First-principles data

| Formula | Space group | Theory | Bulk modulus [GPa] |
|---|---|---|---|
| cubic ZnNi2Sc | Fm-3m, #225 | r2SCAN meta-GGA | 138 |